r2SCAN meta-GGA run on Ti4GaSi [P4/mcc] finished: Ti 3d contribution to N(EF) in states per eV per Ti atom = 0.90, Ga 4s contribution to N(EF) in states per eV per Ga atom = 0.012, Ga 4p contribution to N(EF) in states per eV per Ga atom = 0.26, Si 3p contribution to N(EF) in states per eV per Si atom = 0.11